{"compound": "In8Te2Se5S", "system": "freestanding sheet, in-plane uniaxial ε = -1.5%, ⊥ shortest lattice translation", "method": "PBE+D3(BJ)", "electron affinity χ [eV]": 4.2}
{"compound": "BiSb3Te6", "system": "freestanding sheet, under an in-plane biaxial strain of +1.5%", "method": "GGA-PBEsol", "electron affinity χ [eV]": 4.6}
{"compound": "GeSb2Te4", "system": "freestanding sheet", "method": "HSE06@PBE", "remark": "doubtful", "electron affinity χ [eV]": 4.1}
{"compound": "CdSc2Se4", "system": "freestanding sheet", "method": "r²SCAN", "electron affinity χ [eV]": 4.0}
{"compound": "Hf2ZrTiS8", "system": "freestanding sheet", "method": "LAK", "electron affinity χ [eV]": 5.6}
{"compound": "PtSe2", "system": "sheet, +4.8% biaxial strain in its plane", "method": "GGA-PBE", "electron affinity χ [eV]": 4.6}
{"compound": "ZrPtSe2Te2", "system": "freestanding sheet, under an in-plane biaxial strain of -1.5%", "method": "GGA-PBEsol", "remark": "doubtful", "electron affinity χ [eV]": 4.5}
{"compound": "Ge2SbAlS5", "system": "freestanding sheet, under an in-plane biaxial strain of +0.8%", "method": "GGA-PBEsol", "remark": "doubtful", "electron affinity χ [eV]": 4.2}